Computed values

Ga3P2As in P3m1, +1.5% biaxial strain in the (0001) plane
functional: r²SCAN
lattice constant a: 3.963 Å
lattice constant c: 9.502 Å
density: 4.447 g/cm³
mean distance to the nearest neighbour: 2.382 Å
shortest distance from As to its first shell of neighbours: 2.436 Å
longest distance from As to its first shell of neighbours: 2.451 Å

Mn3Co4Si in I4/mmm
functional: HSE
net moment: 2.15 μB/atom

VPd in #51, -0.75% uniaxial strain along [100]
functional: HSE12
remark: without LO-TO splitting
top optical phonon: 233 cm-1

Mo2IrNi in #47
functional: MACE-MPA-0 (machine-learned potential)
remark: without LO-TO splitting
top optical phonon: 185 cm-1

SrRhSn in #129, +1% uniaxial strain along [110]
functional: HSE
density of states within about 0.2 eV of the Fermi level: 0.531 states/eV per atom
energy relative to the unstrained cell: 1.064 meV/atom
uniaxial stress, positive in tension: 1.248 GPa

BeZn3Se4 in #121
functional: vdW-DF3-opt2
energy of formation: -0.70 eV/atom

chalcopyrite MgSiN2, +3% biaxial strain in the (001) plane
functional: DFT-LDA
energy relative to the unstrained cell: 8.705 meV/atom
mean in-plane stress, positive in tension: 4.485 GPa

Zn2SeS in P-4m2, 3 + 3 superlattice
functional: r²SCAN
lattice thermal conductivity across the c axis at 300 K: 15.64 W/(m K)
lattice thermal conductivity along the c axis at 300 K: 11.99 W/(m K)
mean lattice thermal conductivity at 300 K with a single isotope of each element: 15.05 W/(m K)

FeCu4S4 in #121, at 1.5 GPa
functional: r²SCAN+rVV10
net moment: 0.44 μB/atom

GeSi10C in #156, -2% biaxial strain in the (0001) plane
functional: SOGGA
volume: 17.9 Å³/atom

YGaAl2N4 in #25
functional: GGA-PBEsol
lowest optical phonon at the zone centre (negative if imaginary): 127.2 cm⁻¹
mean electronic relative permittivity: 5.973
long-wavelength refractive index (mean over directions): 2.444

Rb2NbMnF6 in Fm-3m
functional: GGA-PBEsol
bulk modulus: 70 GPa